First-principles data

## Fe₇Al₂ (P3̄m1)
PBEsol results
lowest zone-centre optic mode frequency (negative when imaginary): 139.9 cm-1

## ZrAuCuZn (F4̄3m)
HSEsol results
lowest zone-centre optic mode frequency (negative when imaginary): 105.8 cm-1

## Hf₂NbV₅S₁₂ (P1), +2.4% (001) biaxial strain
HSE06 results
lowest zone-centre optic mode frequency (negative when imaginary): 62.88 cm-1

## Ga3AlAsSb3 (Pmm2), +1.2% biaxial strain in the (100) plane
PBEsol results
lowest zone-centre optic mode frequency (negative when imaginary): 52.44 cm-1